First-principles data

the transition state for diffusion of P into the Si-terminated IrSi(011) surface, axes b < a < c, 1.3 P atoms/nm², between its most stable site up to 2.15 Å deep and that 2.15 to 4.3 Å deep
functional: rev-vdW-DF2
remark: a whole plane shifted sideways, so it may depend on the slab's size; the saddle leads to a state with a displaced host atom
P height above the topmost atoms of the clean surface: -2.49 angstrom
closest phosphorus–iridium contact distance: 2.16 angstrom
closest phosphorus–silicon contact distance: 2.47 angstrom
atoms-in-molecules (AIM) charge of phosphorus: 0.12 e

transition state for P diffusion into Mo(110), 1.8 P/nm², most stable surface site ↔ most stable subsurface site within the top 2.15 Å
functional: rev-vdW-DF2
remark: the saddle leads to a state with a displaced host atom
P height above the topmost atoms of the clean surface: -2.14 angstrom
closest phosphorus–molybdenum contact distance: 2.16 angstrom
atoms-in-molecules (AIM) charge of phosphorus: -0.80 e

P adatoms on the ferromagnetic Ni(111) face, P at 2.1 at./nm², strongest binding site
functional: rev-vdW-DF2
P height above the topmost atoms of the clean surface: 1.60 angstrom
closest phosphorus–nickel contact distance: 2.14 angstrom
atoms-in-molecules (AIM) charge of phosphorus: 0.01 e
change in the total magnetic moment of the slab: -1.2 Bohr magnetons